DFT results

LiPd (10-10)/B (11-20) contact
functional: r2SCAN+rVV10 with HSE06 band edges
remark: this method failed a lab check: a barrier's change between two metals on one substrate
Schottky barrier height for electrons: 2.02 eV
Schottky barrier height for holes: 0.0315 eV

interface between Ti3Sb and Al2O3
functional: r2SCAN
remark: a learned potential made the glass; this method failed a lab check: effective work function on HfO₂
metal gate effective work function: 3.66 eV